ωB97M-V//ωB97X-D3(BJ) gives the gas-phase dissociative ionization e⁻ + Sr(O2CH) → Sr⁺ + O2CH + 2 e⁻ (remark: not checked against measurements) a thermochemical threshold energy at 0 K of 10.42 eV.
HSE06 gives P21/c ZrO<sub>2</sub> with 18.8% of the cations replaced by La, charge-balanced by O vacancies at 4.69% site concentration (stress-free, one quasi-random Zr26La6O61 cell) a mean static permittivity (at fixed strain) of 21.0, a lowest principal static permittivity (at fixed strain) of 18.6, a middle principal static permittivity (at fixed strain) of 21.3 and a highest principal static permittivity (at fixed strain) of 23.0.
r²SCAN on HSE06 geometries gives As on Si's site next to C on Si's site in alpha-quartz SiO2 (P3221) (charge 0, spin 1/2, about C1 symmetry, nucleus: O with 1 C at 1.39 Å and 1 Si at 1.66 Å, 3.94 Å from the atom with the most spin) (remark: this charge is never the stable one; in a test radical the isotropic part was over 25% off the all-electron value) an isotropic ¹⁷O hyperfine coupling a of -6.17 MHz and an axial ¹⁷O hyperfine coupling b (A∥ = a + 2b) of -7.40 MHz.
LDA gives antipolar Pbca-Hf<sub>0.5</sub>Zr<sub>0.5</sub>O<sub>2</sub> with 6.25% of the host cations replaced by cerium (clamped to the polar phase's (001) plane at 0% biaxial strain, in its own lowest orientation, one quasi-random Hf15Zr15Ce2O64 cell) (remark: not checked against measurements) an energy relative to the polar Pca21 film of -10.8 meV per formula unit.
r2SCAN predicts that an In atom (neighbours O at 2.10, 2.11, 2.12, 2.14 and 2.15 Å; nearest metal Ga at 2.93 Å; 4.26 Å from the defect) at an O vacancy holding two H (charge +1; as two H on metals; the missing O was bonded to 1 In and 2 Ga; nearest metals Ga at 1.8 Å, In at 2.4 Å, In at 3.1 Å, Ga at 3.3 Å and Ga at 3.4 Å) in amorphous In-Ga oxide (In:Ga = 1:2) (remark: a learned potential made the glass; this method's Ga and In couplings were 30 to 70% too small in two measured radicals; the isotropic part lacks core polarization; this form is never the stable one in HSE06) has an isotropic ¹¹⁵In hyperfine coupling of 20.9 MHz, a principal ¹¹⁵In hyperfine value (smallest in size) of 19.2 MHz, a principal ¹¹⁵In hyperfine value (middle in size) of 19.4 MHz and a principal ¹¹⁵In hyperfine value (largest in size) of 24.1 MHz.
HSE06 (partly with r²SCAN force constants) + T-matrix and Boltzmann transport predicts that S<sub>N</sub> in c-BN (charge +1, no free-carrier scattering, 1e20 defects/cm³) (remark: the same calculation in r2SCAN missed its lab check on dopants that give free carriers) has a mean phonon-defect scattering rate from the mass change alone (3 THz) of 0.046 ns⁻¹, a mean phonon-defect scattering rate from the mass change alone (4 THz) of 0.16 ns⁻¹, a mean phonon-defect scattering rate from the mass change alone (6 THz) of 0.98 ns⁻¹, a mean phonon-defect scattering rate from the mass change alone (8 THz) of 4.2 ns⁻¹, a mean phonon-defect scattering rate from the mass change alone (12 THz) of 56 ns⁻¹ and a mean phonon-defect scattering rate from the mass change alone (16 THz) of 78 ns⁻¹.
r²SCAN on r²SCAN+rVV10 geometries gives a Mo atom (bonded to 2 O and 2 Cl, and to 2 O of the surface) of intact adsorbed MoO2Cl2 on hydroxylated monoclinic HfO<sub>2</sub>(-111) surface (2.3 terminal OH/nm², 2.3 bridging OH/nm²) (coverage 0.76 per nm²) a Bader charge of Mo (ground state) of 2.60 e.
r²SCAN+rVV10 predicts that a shorted capacitor of wurtzite Al0.67Sc0.33N (0001) between Hf(0001) electrodes (8 cation planes thick, ordered alloy with zigzag chains of the rarer cation, hcp Hf strained to fit the film, single domain) (remark: not checked against measurements) has a mean out-of-plane polar cation-anion offset in the bulk of 0.50 Å.
PBE0-D3(BJ)//ωB97X-D3(BJ) predicts that the gas-phase dissociation GeMeI → GeMe + I (remark: not checked against measurements) has a bond dissociation energy at 0 K of 2.95 eV.
r2SCAN predicts that an O atom (bonded to 1 In, 2 Ga and 1 Zn; 2.45 Å from the defect) at an O vacancy holding one H (charge +1; as H on metal; the missing O was bonded to 3 Ga and 1 Zn; nearest metals Ga at 1.8 Å, Ga at 2.2 Å, Ga at 2.3 Å, Zn at 2.3 Å and Ga at 2.9 Å) in amorphous InGaZnO_x (In/Ga/Zn molar ratio 1/3/2) (remark: such values missed their lab check; a learned potential made the glass) has a quadrupole coupling C_Q of ¹⁷O of 2.03 MHz and a field-gradient asymmetry η of 0.81.
r²SCAN+rVV10 gives the reaction HfCl4 → HfCl3* + Cl* (dissociative adsorption) on bare β-Ga2O3(010) (1.37 nm² cell) (remark: not checked against measurements) an adsorption energy before reaction (negative if bound) of -3.89 eV, a reaction energy (from the separated reactants to the product) of -4.08 eV and a reaction energy (from the separated reactants to the product, at the best site found) of -4.58 eV.
binary-encounter-Bethe (BEB) theory on Hartree-Fock orbitals with an ωB97M-V threshold predicts that gaseous BH2I (name: iodoborane) (remark: not checked against measurements) has a total electron-impact ionization cross section at 10 eV of 0.0349 Å², a total electron-impact ionization cross section at 12 eV of 0.699 Å², a total electron-impact ionization cross section at 15 eV of 2.02 Å², a total electron-impact ionization cross section at 20 eV of 4.04 Å², a total electron-impact ionization cross section at 30 eV of 6.44 Å² and a total electron-impact ionization cross section at 50 eV of 7.84 Å².
r²SCAN+rVV10 predicts that La–Y co-doped polar o-phase Hf<sub>0.5</sub>Zr<sub>0.5</sub>O<sub>2</sub> (Pca2_1) with La on 3.12% and Y on 3.12% of cation sites, compensated by vacancies on 1.56% of O sites (stress-free, one quasi-random Hf15Zr15LaYO63 cell, uniform polarization reversal through the tetragonal structure) (remark: this method missed its lab check; real films switch at far lower fields) has an intrinsic coercive field from the path's steepest slope (forward) of 10.7 MV/cm and an intrinsic coercive field from the path's steepest slope (backward) of 7.8 MV/cm.
LC-ωPBE-D3(BJ)/SMD//B3LYP-D4 with no outer waters gives the aqueous conversion of [Zr(NH2O)(OH)3(H2O)2] (distorted pentagonal bipyramidal, singlet, ligand bound by 1 O on N and 1 amine N) to [Zr(NH2O)(OH)3(H2O)] (trigonal prismatic, singlet, ligand bound by 1 O on N and 1 amine N) (balanced by liquid water; ligand, in any protonation state: hydroxylamine) (remark: not checked against measurements) a standard Gibbs energy change at 25 °C of -8.2 kJ/mol.
optB88-vdW//rev-vdW-DF2 gives CH<sub>2</sub>CCH<sub>2</sub>* → CH<sub>2</sub>CCH* + H* on the Al-terminated RuAl(100) surface (remark: not checked against measurements) a reaction energy (each species adsorbed separately) of 0.30 eV.
rev-vdW-DF2 gives CH<sub>3</sub>C(CH)OH* → CH<sub>2</sub>C(CH)OH* + H* on Pt(111) (remark: this method missed its lab check) an activation barrier from the adsorbed reactant of 0.89 eV.
HSE06 on r²SCAN geometries gives an O atom (bonded to 2 In and 1 Zn at 1.89 to 2.09 Å) in a-InGaZnO<sub>4</sub> (low density, 4.75 g/cc) (defect-free, quenched sample 3) (remark: such values missed their lab check; a learned potential made the glass) a quadrupole coupling C_Q of ¹⁷O of 5.54 MHz.
optB88-vdW//r²SCAN+rVV10 gives a full inhibitor layer of butylphosphonic acid (bound by BuPO3H2 → PC4H10O3* + ½ H2) on W(110) (clean surface) (1.48 nm² cell, 5.4 molecules per nm²) (remark: r2SCAN+rVV10 missed its lab check on layers' densities and losses; its electronic state is in doubt) a mean reaction energy per molecule of -2.92 eV and a reaction energy of putting back the most weakly held molecule of -2.59 eV.
PBE0-D3(BJ) on r²SCAN+rVV10 geometries gives one Ne atom in methylated silica glass (SiCOH) with equal numbers of methyl groups and Si atoms (simulation cell Si<sub>22</sub>C<sub>22</sub>O<sub>33</sub>H<sub>66</sub>) (at one cell's lowest site, centred 2.37 Å from the nearest atom of the undisturbed glass, closest contact Ne to H 2.54 Å) (remark: not checked against measurements; the glass is a bond-switching model) a solution energy (from the free gas, negative if bound) of -0.06 eV.
RPBE//r²SCAN+rVV10 gives the etch step (*Si)(*SiH)2SiH + NH3(g) → (*SiH)2SiH(NH2) + *SiH (NH3 breaking the Si-Si back bond) on H-terminated Si(110) (one H per surface Si atom) (1.25 nm² cell) (remark: r2SCAN+rVV10 missed its lab check on barriers) an activation barrier (from the adsorbed state) of 1.37 eV, a transition-state energy (relative to the separated reactants) of 1.42 eV, a reverse barrier of 0.80 eV and an overall barrier (largest rise from any state to a later one) of 1.42 eV.
r²SCAN+rVV10 gives a 4-atom Mo cluster on Cu(111) (unreacted with the surface) (remark: this method missed its lab check) an energy of the heaped or upright form less the flat-lying form of 1.31 eV.
r²SCAN-D4//ωB97X-D3(BJ) predicts that the InHBr + H channel of gas-phase InH<sub>2</sub>Br dissociation (remark: not checked against measurements) has a bond dissociation energy at 0 K of 2.77 eV.
r2SCAN gives Al impurity at the (11-21) symmetric tilt boundary with [1-100] tilt axis in hexagonal close-packed Ru (substituting on the most compressed Ru site, one solute atom per 0.84 nm²) (remark: this method missed its lab check) a segregation energy from a substitutional site in bulk Ru (negative if bound) of -0.19 eV.
r²SCAN with semicore states predicts that a Ga atom (bonded to 4 O at 1.82 to 1.88 Å) in amorphous InGaZnO_x (In/Ga/Zn molar ratio 2/2/1) (defect-free, quenched sample 1) (remark: such values missed their lab check; a learned potential made the glass) has a quadrupole coupling C_Q of ⁷¹Ga of 13.4 MHz.
rev-vdW-DF2//r²SCAN+rVV10 gives the reaction O-H* + butanal → O-(butanal·H)* on amorphous MoO3 with 4.1 OH per nm² (a model of molybdenum's native oxide) (1.46 nm² cell) (remark: r2SCAN+rVV10 missed its lab check on barriers; from a constrained structure, not a true saddle; one patch of a glass that a learned potential made) an activation barrier (from the adsorbed state) of 0.49 eV and a transition-state energy (relative to the separated reactants) of -0.48 eV.
ωB97M-V//ωB97X-D3(BJ) gives the gas-phase dissociation Al(vinyl)⁻ → Al⁻ + C2H3 (remark: not checked against measurements; more diffuse functions might bind the anion more; the ion is at best metastable) a dissociation energy at 0 K of 3.16 eV.
rev-vdW-DF2 predicts that Ir(acac)(CO)2 adsorbed on Al/Ir-terminated IrAl(110) (acac: acetylacetonate) has a longest Ir-C bond length within the adsorbate of 2.06 Å.
r²SCAN-D4//ωB97X-D3(BJ) predicts that the dissociative (e,2e) reaction of gas-phase AuH leading to H⁺ and atomic Au (remark: not checked against measurements) has a thermochemical threshold energy at 0 K of 16.83 eV.
rev-vdW-DF2 gives the reaction Ti(CH3CH(CH3)O)4(g) + 3/2 [Al(N(CH3)2)3]2(g) → Al3Ti(s) + 4 CH3C(CH3)O(g) + 9 CH3NCH2(g) + 13/2 H2(g) (remark: this method missed its lab check, putting depositions too far uphill) an electronic reaction energy of 21.50 eV, a reaction free energy with each gas at 1 bar (200 °C) of 6.42 eV, a reaction free energy with each gas at 1 bar (300 °C) of 3.78 eV and a reaction free energy with each gas at 1 bar (400 °C) of 1.13 eV.
r²SCAN ΔSCF on r²SCAN+rVV10 geometries gives an N atom (bonded to 2 C, and to Si and Ti of the surface) of intact adsorbed pyridine on bare (001) surface of C54-TiSi<sub>2</sub> (coverage 0.64 per nm²) (remark: its lab check passed, but had no case like this; the thin slab distorts; the surface is metastable, as it has a lower form) a core-level N 1s binding energy (from the Fermi level, calibrated to one measured line) of 398.82 eV.
ωB97M-V//ωB97X-D3(BJ) predicts that dissociative electron capture by gaseous Sn(SiH<sub>3</sub>)<sub>4</sub> to form the Sn(SiH<sub>3</sub>)<sub>3</sub>⁻ anion and neutral SiH<sub>3</sub> (remark: not checked against measurements) has a thermochemical threshold energy at 0 K of 0.17 eV.
r²SCAN-D4//ωB97X-D3(BJ) gives the gas-phase dissociative ionization e⁻ + CuEt → Cu + C2H5⁺ + 2 e⁻ (remark: not checked against measurements) a thermochemical threshold energy at 0 K of 10.50 eV.